| compound | symmetry | functional | E_form [eV/atom] |
|---|---|---|---|
| SrSn4 | I4/mmm | r2SCAN+rVV10 | -0.26 |